r2SCAN-D4//ωB97X-D3(BJ) predicts that the gas-phase fragmentation of W(NO) into atomic tungsten and NO (remark: not checked against measurements; a ground state's spin is unsure) has a bond strength (BDE, 0 K) of 3.35 eV.

ωB97M-V//ωB97X-D3(BJ) predicts that SeF6 → SeF5 + F (gas phase) (remark: not checked against measurements) has a bond strength (BDE, 0 K) of 3.62 eV.

r2SCAN-D4//ωB97X-D3(BJ) predicts that SeI3 → SeI2 + I (gas phase) (remark: not checked against measurements) has a bond strength (BDE, 0 K) of 0.71 eV.

r2SCAN-D4//ωB97X-D3(BJ) predicts that the gas-phase dissociation PCl2(NEtMe) → PCl(NEtMe) + Cl (remark: not checked against measurements) has a bond strength (BDE, 0 K) of 3.45 eV.

ωB97M-V//ωB97X-D3(BJ) predicts that the gas-phase dissociation BMeI2 → BMeI + I (remark: not checked against measurements) has a bond strength (BDE, 0 K) of 3.50 eV.

ωB97M-V//ωB97X-D3(BJ) gives the gas-phase dissociation PH2Ph → PH2 + Ph (remark: not checked against measurements) a bond strength (BDE, 0 K) of 3.54 eV.

r2SCAN-D4//ωB97X-D3(BJ) gives the gas-phase dissociation SnCl(NMe2) → SnCl + NMe2 (remark: not checked against measurements) a bond strength (BDE, 0 K) of 2.63 eV.

PBE0-D3(BJ)//ωB97X-D3(BJ) gives the gas-phase dissociation Si(OMe)3(O2CH) → Si(OMe)2(O2CH) + OCH3 (remark: not checked against measurements) a bond strength (BDE, 0 K) of 4.73 eV.

PBE0-D3(BJ)//ωB97X-D3(BJ) gives the gas-phase dissociation Mo(NtBu)(NH2)2 → Mo(NtBu)(NH2) + NH2 (remark: not checked against measurements; a ground state's spin is unsure) a bond strength (BDE, 0 K) of 3.21 eV.

CCSD(T)//ωB97X-D3(BJ) gives the gas-phase dissociation AlCl(OMe) → Al(OMe) + Cl (remark: not checked against measurements) a bond strength (BDE, 0 K) of 2.93 eV.

B2GP-PLYP-D3(BJ)//ωB97X-D3(BJ) gives the gas-phase dissociation BEt2Cl → BEtCl + C2H5 (remark: not checked against measurements) a bond strength (BDE, 0 K) of 4.23 eV.

B2GP-PLYP-D3(BJ)//ωB97X-D3(BJ) gives the gas-phase dissociation Te(OH)(OMe) → Te(OH) + OCH3 (remark: not checked against measurements) a bond strength (BDE, 0 K) of 2.36 eV.

B2GP-PLYP-D3(BJ)//ωB97X-D3(BJ) gives cleavage of the Al(SH)–SH bond in gas-phase Al(SH)2 (remark: not checked against measurements) a bond strength (BDE, 0 K) of 2.29 eV.

PBE0-D3(BJ)//ωB97X-D3(BJ) gives RuOBr3 → RuOBr2 + Br (gas phase) (remark: not checked against measurements; a ground state's spin is unsure) a bond strength (BDE, 0 K) of 2.01 eV.

PBE0-D3(BJ)//ωB97X-D3(BJ) gives the gas-phase dissociation Si(GeH3)F3 → SiF3 + GeH3 (remark: not checked against measurements) a bond strength (BDE, 0 K) of 3.31 eV.

PBE0-D3(BJ)//ωB97X-D3(BJ) predicts that the gas-phase dissociation BMe(OH2) → BMe + H2O (remark: not checked against measurements) has a bond strength (BDE, 0 K) of 0.22 eV.

PBE0-D3(BJ)//ωB97X-D3(BJ) gives the gas-phase dissociation GeCl(OMe) → GeCl + OCH3 (remark: not checked against measurements) a bond strength (BDE, 0 K) of 3.74 eV.

PBE0-D3(BJ)//ωB97X-D3(BJ) predicts that RuH(CO)3 → Ru(CO)3 + H (gas phase) (remark: not checked against measurements) has a bond strength (BDE, 0 K) of 2.58 eV.

CCSD(T)//ωB97X-D3(BJ) gives the gas-phase dissociation AlMe2(OH) → AlMe2 + OH (remark: not checked against measurements) a bond strength (BDE, 0 K) of 5.66 eV.

PBE0-D3(BJ)//ωB97X-D3(BJ) predicts that WF2Cl → WFCl + F (gas phase) (remark: not checked against measurements; a ground state's spin is unsure) has a bond strength (BDE, 0 K) of 5.67 eV.

B2GP-PLYP-D3(BJ)//ωB97X-D3(BJ) gives cleavage of the Fe(C4H6)(CO)–CO bond in gas-phase Fe(C4H6)(CO)2 (ligand: butadiene) (remark: not checked against measurements; a ground state's spin is unsure; spin-contaminated) a bond strength (BDE, 0 K) of 1.12 eV.

CCSD(T)//ωB97X-D3(BJ) predicts that the gas-phase dissociation RuCpCl → RuCl + Cp (remark: not checked against measurements; some of this molecule's thresholds have a large triples correction) has a bond strength (BDE, 0 K) of 4.84 eV.

r2SCAN-D4//ωB97X-D3(BJ) gives Co(O)H2 → CoH2 + O (gas phase) (remark: not checked against measurements; the double hybrid and the other functionals disagree; a species has a lower, rearranged form; the neutral has a lower form) a bond strength (BDE, 0 K) of 4.00 eV.

B2GP-PLYP-D3(BJ)//ωB97X-D3(BJ) predicts that the gas-phase dissociation WOI2 → WI2 + O (remark: not checked against measurements) has a bond strength (BDE, 0 K) of 7.91 eV.